{"formula": "monoclinic ZrO2", "case": "C_O-v_O associate, charge -1, spin 1/2, on the O site with 4 Zr at a mean 2.21 Å and the O site with 3 Zr at a mean 2.09 Å, about C1 symmetry, nucleus: Zr with 6 O at 2.10 to 2.30 Å and 1 C at 2.19 Å, 6.19 Å from the atom with the most spin", "xc": "DD-PBE0 on HSE06 geometries", "Voronoi atomic spin population ρ [electrons]": 0.015}